Calculated properties

Formula  Space group  System  Theory  Remark  Formation energy [eV]
tetragonal TiAl (titanium aluminide)  P4/mmm, No. 123  neutral missing Ti atom, μ_Ti taken from the elemental phase  r²SCAN+rVV10 on rescaled r²SCAN geometries  not checked against measurements; run without spin, though r2SCAN would give the crystal moments  2.1
hexagonal TaB₂ (tantalum diboride)  P6/mmm, No. 191  neutral missing Ta atom, μ_Ta taken from the elemental phase  PBEsol on rescaled r²SCAN geometries  not checked against measurements; the real crystal is probably full of vacancies, unlike this ideal one  0.7